At the PBEsol level, ordered Zr0.5Ti1.5CS (#156) (remark: without LO-TO splitting) shows a highest optical phonon frequency at Γ of 617 cm^-1.
At the MACE-MPA-0 (machine-learned potential) level, Zr3CoAl3Sn2 (#189) (remark: without LO-TO splitting) shows a highest optical phonon frequency at Γ of 329 cm^-1.